vacancy-ordered double perovskite Rb2PtCl6 in No. 225, under biaxial strain of +1% in the (001) plane, other dimensions fixed by evGW0@r2SCAN → calculated smallest direct gap 4.871 eV
Au4 Ti1 Zn3 in No. 141 by GGA-PBEsol → formation energy -0.26 eV per atom